Simulation summary

r2SCAN+rVV10 predicts that a neutral Sn-on-Te antisite defect (Sn_Te) (next to 3 Sn) in SnMoTe4 [P-6m2] (24-atom supercell, elemental reference states) (remark: doubtful) has a formation energy of -0.20 eV.